{"formula": "wurtzite GaN", "sg": "P63mc", "case": "As on N's site next to a vacancy of N", "xc": "HSE06", "remark": "shallow levels aren't counted", "maximum stable defect charge q [e]": 3, "min. stable charge state [e]": -1}
{"formula": "monoclinic O2Zr", "case": "complex formed by a F substitutional on O and a vacancy on the Zr sublattice", "xc": "HSE06", "remark": "the host may rearrange around F_O–v_Zr(+1); F_O–v_Zr can rearrange into a lower defect; shallow levels aren't counted", "maximum stable defect charge q [e]": 1}
{"formula": "4H-SiC", "sg": "P63mc", "case": "Be on Si's site next to P on C's site", "xc": "HSE06", "remark": "shallow levels aren't counted", "maximum stable defect charge q [e]": 1, "min. stable charge state [e]": -1}
{"formula": "polar orthorhombic HfO2", "sg": "Pca21, #29", "case": "complex formed by an Al substitutional on Hf and a Ti substitutional on Hf", "xc": "HSE06", "remark": "the host may rearrange around Al_Hf–Ti_Hf(+1); shallow levels aren't counted", "maximum stable defect charge q [e]": 1}
{"formula": "Si", "case": "complex formed by Al on a lattice site and an O interstitial defect", "xc": "HSE06", "remark": "shallow levels aren't counted", "maximum stable defect charge q [e]": 1, "min. stable charge state [e]": -1}